Calculated properties

## EuHg7Zn8Se8S8 (space group R3m), (01-15) surface
r2SCAN+rVV10 results
surface energy: 0.50 J m⁻²

## CeHf6O9N3 (space group P1)
r2SCAN meta-GGA results
formation enthalpy: -3.22 eV/atom

## Ru4Cu (space group P-3m1)
r2SCAN meta-GGA results
mass density: 11.73 g/cm3
energy relative to competing phases: 63 meV atom⁻¹
cohesive energy Ec: 5.75 eV/atom
DOS at EF: 0.67 per eV per atom

## TlNi2GeVO7 (space group R-3)
r2SCAN+U results
max. atomic moment: 1.71 μB
Js: 0.00 T
ferromagnetic stabilization energy relative to the lowest competing magnetic order: -4 meV per magnetic atom

## Zr2Co3Sn2 (space group R3m)
r2SCAN meta-GGA results
formation enthalpy: -0.41 eV/atom

## Ga2AlSe2S2 (space group P63/mmc)
r2SCAN+rVV10 results
atomic volume: 22.1 Å^3/atom

## Mg4Fe8(SO4)7(SeO4)F8 (space group P1)
r2SCAN+U results
magnetization M: 0.00 μB/atom

## Os2Te3Se (space group P21)
r2SCANh results
formation enthalpy: -0.20 eV/atom

## (213)-oriented TiVAl2 surface (space group I4/mmm)
DFT (PBEsol) results
electron work function: 4.15 eV

## Zn2SnGeN4 (space group Pc)
r2SCAN+rVV10 results
atomic volume: 12.3 Å^3/atom

## Sc22Hf16N39 (space group P3m1)
r2SCAN+rVV10 results
formation enthalpy: -2.17 eV/atom

## Sr6Hf4Ti5O24 (space group Cm)
r2SCAN meta-GGA results
elastic shear modulus: 72 GPa
modulus of elasticity in tension: 188 GPa

## CdGeN2 (space group Pna21)
r2SCANh results
computed band gap Eg: 2.18 eV

## ZnSiO3 (space group P4/mbm)
HSE06 hybrid DFT results
computed band gap Eg: 4.76 eV

## RaSi5PN9 (space group Cc)
r2SCAN meta-GGA results
atomic volume: 11.9 Å^3/atom

## tetragonal SrCuO2
r2SCAN+U results
atomic volume: 13.2 Å^3/atom